HfZr2Ni4P4 in Pm by r²SCAN → interband ε2 (3 eV) 13, interband ε2 (5 eV) 10